First-principles data

[r2SCAN] Σ3 (111)[1-10] symmetric tilt grain boundary in diamond-cubic Ge (remark: from thin grains and few k-points, so it can be tenths of an eV off): calculated electronic band gap = 0.34 eV
[HSE06] Σ83 (735)[11-2] symmetric tilt grain boundary in rock-salt MgO (remark: from thin grains and few k-points, so it can be tenths of an eV off; the two grains' band edges are offset, which narrows the gap): calculated electronic band gap = 4.47 eV, highest occupied level relative to the bulk VBM = 0.31 eV, lowest unoccupied level relative to the bulk CBM = -1.44 eV
[r2SCAN] SiO2 in P3121, α-quartz structure, in compression along [2-1-10], other stresses relaxed (remark: on a k-mesh that may miss the band edges): calculated E_gap (compressive strain = 10%) = 6.75 eV, calculated E_gap (compressive strain = 12%) = 6.75 eV, calculated E_gap (compressive strain = 14%) = 6.73 eV, calculated E_gap (compressive strain = 16%) = 6.70 eV, calculated E_gap (compressive strain = 18%) = 6.66 eV, calculated E_gap (compressive strain = 19%) = 6.63 eV
[HSE06 on r2SCAN geometries] GaAs in F-43m, ordered alloy formed by replacing 1 out of every 8 Ga atoms with Zn, neutral Ga7ZnAs8 cell of symmetry F-43m, in shear on (111) along [11-2], other stresses relaxed (remark: on a coarse k-mesh that may miss the band edges): Eg at the highest stress reached in r2SCAN (highest filled to lowest empty state, 0 if the impurity supplies carriers) = 0.00 eV
[r2SCAN] Si in Fd-3m, cleavage through a sheet of Sn on Si sites in the (111) plane, 1.95 Sn per nm² or 1 per 4 primitive cells of the plane, neutral cell, cut between atomic planes 2.36 Å apart (remark: on a k-mesh that may miss the band edges): calculated band-gap energy at an unrelaxed cleavage opening of 2.2 Å = 0.25 eV
[r2SCAN] SiC in P63mc, cleavage along the (10-10) plane, 4H polytype, cut between atomic planes 0.89 Å apart, with Si and C outermost on both sides (remark: on a k-mesh that may miss the band edges): calculated band-gap energy at an unrelaxed cleavage opening of 1.05 Å = 1.11 eV, calculated band-gap energy at an unrelaxed cleavage opening of 1.4 Å = 0.40 eV, calculated band-gap energy at an unrelaxed cleavage opening of 1.9 Å = 0.00 eV, calculated band-gap energy at an unrelaxed cleavage opening of 2.6 Å = 0.23 eV, calculated band-gap energy at an unrelaxed cleavage opening of 3.6 Å = 0.50 eV
[r2SCAN] InP in F-43m, in compression along [110], other stresses relaxed (remark: past the first instability in r2SCAN; on a coarse k-mesh that may miss the band edges): band gap at the r2SCAN maximum stress = 0.00 eV
[HSE06] the Σ17 (410)[001] symmetric tilt grain boundary in diamond-cubic C (remark: from thin grains and few k-points, so it can be tenths of an eV off): calculated electronic band gap = 4.89 eV, highest occupied level relative to the bulk VBM = -0.41 eV, lowest unoccupied level relative to the bulk CBM = -0.84 eV
[PBEsol] the (011) twin boundary in monoclinic HfO2 (remark: from thin grains and few k-points, so it can be tenths of an eV off; the two grains' band edges are offset, which narrows the gap; may depend on the cell's size): calculated electronic band gap = 3.77 eV
[r2SCAN+rVV10] BN in P63/mmc, cleavage along the (10-10) plane, layered hexagonal structure, cut between atomic planes 1.44 Å apart, with B and N outermost on both sides (remark: on a k-mesh that may miss the band edges): calculated band-gap energy at an unrelaxed cleavage opening of 1.4 Å = 0.72 eV, calculated band-gap energy at an unrelaxed cleavage opening of 1.9 Å = 0.33 eV, calculated band-gap energy at an unrelaxed cleavage opening of 2.6 Å = 0.00 eV, calculated band-gap energy at an unrelaxed cleavage opening of 3.6 Å = 0.00 eV
[HSE06 on r2SCAN geometries] GaN in P63mc, wurtzite structure, in biaxial tension in (11-20), equal strains in the plane, free along its normal (remark: past the first instability in r2SCAN; on a coarse k-mesh that may miss the band edges): band gap at the r2SCAN maximum stress = 0.38 eV
[rev-vdW-DF2] free-standing monolayer 1T-PtS2: calculated electronic band gap = 1.76 eV